Simulation summary

rev-vdW-DF2 gives H_ad–Cr_W complex, free-standing 2H-phase WS₂ single layer an equilibrium charge state at midgap of 0.00 e. r2SCAN+rVV10//rev-vdW-DF2 gives anti-CdI2-type Ti2O (space group P-3m1) (remark: not checked against measurements) a harmonic formation enthalpy at 298 K relative to solid Ti and gaseous O₂ at 1 bar of -2.036 eV per atom. DFT-LDA gives Ca-Zr co-doped h-BN-like AlN (16.7% Ca, 16.7% Zr of cation sites), constrained to be planar (stress-free, one quasi-random Al32Ca8Zr8N48 cell) (remark: not checked against measurements) a lattice constant a of 3.461 Å and a unit-cell dimension along the c axis of 4.357 Å. DFT (PBEsol) gives interstitial Ni in HfO2 (space group Pca21) (in the lowest form on its migration path) (remark: not checked against measurements) a minimum principal component of the elastic dipole tensor for q = 0 (positive = expansive) of 7.2 eV, a median of the three elastic dipole tensor eigenvalues for the defect with charge 0 (positive when the crystal tends to expand) of 11.0 eV and an elastic dipole tensor, max. principal value (q = 0, > 0 for expansion) of 13.5 eV. PBEsol on rescaled r2SCAN geometries gives a single Cl atom inserted into amorphous Ta₂N (in one cell, at the highest saddle of the easiest endless path, with nearby atoms Ta 2.34, Ta 2.38, Ta 2.46, Ta 2.48, Ta 2.57, N 2.68, Ta 2.77, Ta 2.89 Å away, without zero-point energy) (remark: not checked against measurements; a most stable site has a host atom moved to another place, and a lower one may have been missed; for H in metallic glasses such barriers are mostly above the measured ones; a learned potential made the glass) a diffusion energy barrier of 3.35 eV. PBEsol ΔSCF on r2SCAN+rVV10 geometries gives a C atom (bonded to H and 2 C; one of 5 alike) of intact adsorbed aniline on amorphous Al₂O₃ surface with F at an areal density of 7.2 atoms/nm² (coverage 0.90 per nm²) (remark: its lab check passed, but had no case like this; one small patch, and a learned potential made the glass; the surface is metastable, as it has a lower form; a bond of the surface opens) a C 1s binding energy (referenced to the vacuum level of the adsorbate-free surface, calibrated to one measured line) of 290.91 eV. one-shot HSE06 on r2SCAN+rVV10 orbitals and geometries predicts that a free-standing (101) film of 6 cation layers cut from rutile (P42/mnm) SnO2 (with 1 × (O replaced by 2 F) on each face per 27 Å² cell) (remark: not checked against measurements; a one-shot gap may be too wide; the k-mesh can miss a band edge) has an electron affinity averaged over both surfaces of 7.00 eV and a computed energy gap (counting any surface states) of 3.0 eV. HSE06 hybrid DFT predicts that Ti_Sb in rhombohedral diantimony tritelluride (remark: a further charge may be stable; this method missed its lab check) has a sole stable charge state of 0.00 e. r2SCAN+rVV10 gives Mo_Si in free-standing monolayer MoSi₂N₄ an equilibrium charge state at midgap of 0.00 e. LAK + Landauer transport gives Ti at the Σ13 (431)[-111] symmetric tilt grain boundary in fcc Cu (substituting for Cu, 1.02 solute atoms per nm²) (remark: the same calculation in r2SCAN missed its lab check on pure metals' clean boundaries; may not be converged) a ΔγGB (specific resistance change from the clean GB) of 0.129 fΩ m², a Sharvin-corrected specific resistance of 0.276 fΩ m², a mean electron reflectance of 24.2 % and a Landauer conductance per unit area of 0.8758 ×10¹⁵ S/m². LC-ωPBE-D3(BJ)/SMD//B3LYP-D4 gives Ga–O bond cleavage in GaF₂(H₂O)-OGa(OH)₂(H₂O) (a cluster model of Ga₂O₃) by OH⁻ in aqueous solution (3 further explicit waters, etchant at 1 mol/L, hydrolysis) (remark: this method missed its lab check; the metal has fewer neighbors than in many solids, so may react far more easily than its film; the metal may hold too few waters; ωB97M-V's barriers on metals are below measured ones; forms with a further bridge, which can be much lower, were left out) a Gibbs energy of activation at 25 °C taken as the largest increase from the reactants or any preceding minimum of 28.9 kJ mol⁻¹ and a log10 k (Eyring, per bond, k in s⁻¹, 25 °C, 1 M etchant) of 7.7. harmonic transition-state theory on RPBE//rev-vdW-DF2 predicts that the reaction Ti(HN(CH3)2)(N(CH3)2)N* → Ti(N(CH3)2)N* + HN(CH3)2* on N/Ti-terminated TiN(100) has a log10 of the rate constant of the forward reaction in s⁻¹ at 200 °C of 2.0, a log10 of the rate constant of the forward reaction in s⁻¹ at 300 °C of 3.9, a log10 of the rate constant of the forward reaction in s⁻¹ at 400 °C of 5.3 and a log10 of the site-normalized backward rate constant in s⁻¹ at unit coverages, 300 °C of 10.2. LC-ωPBE-D3(BJ)/SMD//B3LYP-D4 predicts that the aqueous oxidation of the Si-C bond of Si(OH)3-CH3 (a cluster model of a low-k organosilicate) by HO2⁻ (3 further explicit waters, etchant at 1 mol/L, multistep oxidation) (remark: this method missed its lab check) has a G_rel of the reactant complex (RC) at 25 °C, with the infinitely separated reactants set to zero of -7.9 kJ mol⁻¹, a relative Gibbs energy of TS1 (Si-O formation, 25 °C, separated reactants taken as zero) of 40.1 kJ mol⁻¹, a Gibbs free energy change for forming the intermediate adduct from the separated reactants at 25 °C of 34.8 kJ mol⁻¹, a Gibbs energy of the second transition state relative to the separated reactants (C-O forms, Si-C breaks, O-O breaks and H transfer, 25 °C) of 148.6 kJ/mol and a relative Gibbs energy of the post-reaction complex (25 °C, separated reactants as zero) of -327.7 kJ mol⁻¹. PBEsol ΔSCF on r2SCAN+rVV10 geometries gives a C atom (in CH3O3S, which has no bond to the surface; bonded to 3 H and S) of reacted MeSO3H (split into CH3O3S (with no bond to the surface) and H (on N)) on NH₂- and NH-covered beta-phase Si₃N₄(0001) (6.0 and 6.0 per nm², respectively) (coverage 0.67 per nm²) (remark: its lab check passed, but had no case like this; other products may be lower) a C 1s binding energy (referenced to the vacuum level of the adsorbate-free surface, calibrated to one measured line) of 289.54 eV. r2SCAN + a wind-force scattering model gives a single Al self-diffusion hop by the vacancy mechanism in scandium trialuminide (Al₃Sc) (space group Pm3̄m) (2.89 Å jump with fractional vector 0.5, 0.5, 0) (remark: this method missed its lab check; its sign is often wrong in transition metals) a wind effective valence times resistivity, K, with the current parallel to the atomic jump (negative sign for a wind force along the electron flow) of -98 micro-ohm cm. ωB97M-V//ωB97X-D3(BJ) gives the gas-phase dissociation CoH(chd)⁺ (rearranged) → Co(chd)⁺ + H (chd: 1,3-cyclohexadiene) (remark: not checked against measurements; spin-contaminated) a fragmentation energy at 0 K of 2.08 eV.